Computed values

Si(100)-2×1 with the dangling bond of every dimer atom saturated by one Cl, etch step (*Si)2(*SiCl)SiCl + Br2(g) → (*Si)2SiBrCl + *SiBrCl (Br2 breaking the Si-Si dimer bond), cell area 1.18 nm² / r²SCAN+rVV10 (remark: not checked against measurements) / adsorption energy before reaction (negative if bound): -0.21 eV
(101)-oriented α-cristobalite SiO<sub>2</sub> with 4.9 single surface silanol groups per square nanometer, etch step (*O)3SiBr + HCl(g) → (*O)2SiBrCl + *OH (HCl breaking the Si-O back bond), cell area 1.63 nm² / HSE06-D3(BJ)//r²SCAN+rVV10 with a ωB97M-V cluster correction (remark: not checked against measurements) / adsorption energy before reaction (negative if bound): -0.34 eV / reaction energy (from the separated reactants to the product): 0.96 eV